DFT results

non-crystalline InGaZnO<sub>4</sub> formed by cooling at 270 kelvin per picosecond, O atom (bonded to 2 In and 2 Ga; 2.82 Å from the defect) at interstitial H (charge -1; as a hydroxyl; nearest metals In at 2.6 Å, In at 2.7 Å, Ga at 2.8 Å, In at 2.8 Å and In at 3.0 Å) | DFT (r2SCAN) (remark: not checked against measurements; a learned potential made the glass; metals trap two of the electrons, and in HSE06 such forms are almost never as stable as charge +1; includes a lasting rearrangement of the glass; without the cell's charged background, about 0.2 eV higher per unit of positive charge; with the core hole its sign may differ) | initial-state O 1s binding-energy shift (relative to its element's mean in the defect-free film): 0.18 eV | initial-state O 1s binding-energy shift (relative to the same atom without the defect): 0.24 eV